* tetragonal ScOF in P4₁2₁2, no. 92: r2SCAN shifted to the HSE06 gap RI (long-wavelength limit) 1.77, electronic dielectric constant 3.13, 589 nm refractive index 1.79, long-wavelength birefringence 0.053, birefringence at 589 nm 0.055, constringence 44
* monoclinic C₅H₄N₂O₅Sr in P2₁/c, no. 14: r2SCAN+rVV10 volume 10 Å3/atom